Computed values

At the r²SCAN+SOC level, InAl2AsSb2 in Cm shows a m_e* of 0.09 mₑ.

According to DFT (r2SCAN), Sr2MnB2O6 in P21/c has a maximum local spin moment of 4.550 μ_B.

According to PET-OMat-S (machine-learned potential), Fe4Co3Pd in P4/mmm has a bulk modulus B_0 of 170 GPa.

According to DFT (PBE), Cu2Al2SbPCl2 in C2 has a minimum distance from Cu to its nearest neighbors of 2.190 Å and a first-shell Cu bond distance (max.) of 2.190 Å.

At the PET-OMat-S (machine-learned potential) level, IrNiGe2 in Pmn2_1 shows an atomic volume of 15.0 A^3/atom.

At the rigid-ion Morse (force field) level, ordered Sn0.5Si0.5O2 in Cmmm (+2% biaxial strain in the (001) plane) shows an energy difference ΔE with respect to the unstrained lattice of 11.70 meV atom⁻¹ and an avg. in-plane stress (+ = tension) of 9.017 GPa.

According to DFT (PBEsol), Nb8C3N5 in Amm2 (+2.25% uniaxial strain along [010]) has a first-shell Nb bond distance (max.) of 2.272 Å and an average Poisson strain of -0.362 %.

According to DFT (PBE), NbWCP in Pmma (remark: doubtful: it includes the strain energy of another functional's geometry) has a formation enthalpy of -0.18 eV/atom.

According to rVV10, orthorhombic FeSe in Cmme (-1.5% biaxial strain in the (001) plane) has a N(E) within ~0.4 eV of E_F of 0.666 states/eV per atom, a maximum local spin moment of 1.706 μ_B, an energy difference ΔE with respect to the unstrained lattice of 1.926 meV atom⁻¹ and an avg. in-plane stress (+ = tension) of -1.069 GPa.

At the optB88-vdW level, MoSiC2 in P6_3mc (remark: doubtful: it includes the strain energy of another functional's geometry) shows a formation enthalpy of 0.21 eV/atom.

At the PET-OMat-S (machine-learned potential) level, ordered Ga0.25Al0.75N in Pm (Pm order with 42% unlike pairs) shows an energy per atom referenced to the Pm-ordered phase with 38% unlike pairs of 0.037 meV atom⁻¹.

According to PET-OMat-S (machine-learned potential), Ti2IrPdSi4 in Pm (+0.75% uniaxial strain along [010]) has an energy difference ΔE with respect to the unstrained lattice of 0.285 meV atom⁻¹ and an axial stress under uniaxial loading (tensile positive) of 0.721 GPa.

At the DFT (LDA) level, Sc2Ta2Al3 in P6/mmm (remark: doubtful: it includes the strain energy of another functional's geometry) shows a formation enthalpy of -0.34 eV/atom.

According to DFT (r2SCAN), SrCaHfIrO6 in I-4 has a magnetic moment of 0.10 μB/atom.

According to PET-MAD-S 1.6 (machine-learned potential), Nb3Mo5N8 in Cm has an atomic volume of 10.4 A^3/atom.

According to DFT (LDA), Rb2BaZnF6 in P4/mmm has a min. optical phonon freq. at Γ (imag. as negative) of -172.1 1/cm.